Computed values

1. LaCo2Pt2Si [Cmmm]: r²SCAN (remark: doubtful: it includes the strain energy of another functional's geometry) E$_{mix}$ (ref. LaPt$_{4}$Si and LaCo$_{4}$Si, both Cmmm) -122.1 meV atom⁻¹